Computed values

Formula  Case  Method  Remark  Harmonic frequency [cm⁻¹]
OH-terminated α-cristobalite SiO2(101) with 4.9 single Si-OH groups per nm²  band of the Si-O stretch of O bonded to Ru and Si (one mode per cell) at the reacting site after the step O-Ru(C5H5)* + H2O + H2O → O-Ru(OH)* + CpH + H2O (earlier: RuCp2 binds at O-H and loses Cp as CpH), in-plane cell area of 1.6 nm²  rev-vdW-DF2  such values missed their lab check in r2SCAN+rVV10; the product may have lower forms  1000